{"compound": "TaPt2", "space_group": "Cmcm", "system": "r2SCAN structure, axes c < b < a", "method": "HSE06 + Boltzmann transport with a constant mean free path", "remark": "the same calculation in r2SCAN missed its lab check", "effective carrier density derived from the magnitude of the averaged Hall coefficient at 295 K [×10²² cm⁻³]": 4.39, "Hall mobility at 295 K normalized to a 1 nm mean free path [cm²/Vs]": 0.854}
{"compound": "D0a NbPt3", "system": "r2SCAN structure, axes a < c < b", "method": "LAK + Boltzmann transport with a constant mean free path", "remark": "the same calculation in r2SCAN missed its lab check; so anisotropic that a polycrystal's value can lie far from the mean", "effective carrier density derived from the magnitude of the averaged Hall coefficient at 295 K [×10²² cm⁻³]": 2.14, "Hall mobility at 295 K normalized to a 1 nm mean free path [cm²/Vs]": 1.92}